compound; system; method; remark; XPS chemical shift of Ru 3d5/2 from the substrate component [eV]
clean RuAl(110) surface; "surface Ru atom (bonded to 6 Al and 4 Ru, and to 2 C of the adsorbate; 0.2 Å above the adsorbate-free surface's top heavy atom; one of 3 alike) beside intact adsorbed (benzene)(1,3-cyclohexadiene)ruthenium, adsorbate coverage of 1.00 per nm²"; RPBE ΔSCF on r2SCAN+rVV10 geometries; "its lab check passed, but had no case like this; partly dissociated, with a bond stretched by over 18%; at best metastable, as a reacted form is lower"; 0.31